Calculated properties

US2Cl2 in R-3m | MS2 | m<sub>e</sub>*: 5.10 mₑ